{"compound": "BH decomposition (BH* → B* + H*) over Cl-modified Mo(110) with 8.9 Cl adatoms per nm²", "system": "in-plane cell area 1.12 nm²", "method": "r2SCAN+rVV10//rev-vdW-DF2", "remark": "the same calculation in rev-vdW-DF2 missed its lab check on clean surfaces' barriers; the surface itself rearranges; the layer rearranges into a higher form than its reference, and a lower one may exist; an adsorbed atom has sunk below the surface; the barrier may be too high, as the path starts above the reactants' lowest state", "reverse activation barrier from the separately adsorbed products [eV]": 0.48}
{"compound": "O3(a) → O2(a) + O(a) on the Rh(111) surface with a preadsorbed oxygen density of 6.0 atoms/nm²", "system": "in-plane cell area 1.01 nm²", "method": "RPBE//rev-vdW-DF2", "reverse activation barrier from the separately adsorbed products [eV]": 1.86, "energy of the transition state relative to the gas-phase reactant [eV]": -1.19}
{"compound": "reaction Ru(acac)2(CO)2* → Ru(CH3C(O)CHC(CH2)O)(acac)(CO)2* + H* on Ru(0001) precovered with 15.7 Si per nm²", "system": "1.59 nm² cell, acac: acetylacetonate", "method": "r2SCAN+rVV10//rev-vdW-DF2", "remark": "the same calculation in rev-vdW-DF2 missed its lab check on clean surfaces' barriers; an adsorbed state may be short-lived; the search may have missed a lower arrangement of the layer; the barrier may be too low, as DFT didn't follow the whole path", "reverse activation barrier from the separately adsorbed products [eV]": 3.61}
{"compound": "the reaction C2H2* → 2 CH* on Si-terminated tetragonal MoSi2(112) precovered with 7.3 Si per nm²", "system": "1.24 nm² cell", "method": "rev-vdW-DF2", "remark": "this method missed its lab check on clean surfaces' barriers; the barrier may be too high, as the path starts above the reactants' lowest state; the surface itself rearranges; counts from the reactant's rearranged layer; the top may be too high, as its layer is in a higher form than the reactant's; the search may have missed a lower arrangement of the layer", "reverse activation barrier from the separately adsorbed products [eV]": 1.61, "energy of the transition state relative to the gas-phase reactant [eV]": -0.60, "energy of the transition state less that on the clean surface, both relative to the gas [eV]": 0.64}
{"compound": "the reaction Ti(cyclo[CCHCHCHCH])* → Ti* + cyclo[CCHCHCHCH]* on Si-terminated C54-TiSi2(111) precovered with 2.2 Ti(Cp) per nm²", "system": "1.82 nm² cell", "method": "r2SCAN+rVV10//rev-vdW-DF2", "remark": "the same calculation in rev-vdW-DF2 missed its lab check on clean surfaces' barriers; the program warned about an electronic state; only an estimate, as no saddle converged", "reverse activation barrier from the separately adsorbed products [eV]": 0.27}